Simulation summary

Q: What does LAK give for tetragonal CuTl2PS2 (space group I-4m2) (remark: doubtful: it includes the strain energy of another functional's geometry)?
A: The ΔE_f is -0.13 eV/atom.

Q: What does r²SCAN give for orthorhombic PtAl7 intermetallic (space group Fmmm)?
A: The electrical resistivity at 300 K is 10.4 μΩ-cm.

Q: What does PET-MAD-S 1.6 (machine-learned potential) give for GaAl4BAs6 (space group Cm)?
A: The incompressibility is 75 GPa.

Q: What does HSE give for monoclinic BaAu2SiSe2Te2 (space group C2) (with the lattice vectors of BaAg2SiSe2Te2)?
A: The average distance from each atom to its closest neighbor is 2.567 angstrom and the avg. NN distance at the Au site (5 neighbors) is 2.891 angstrom.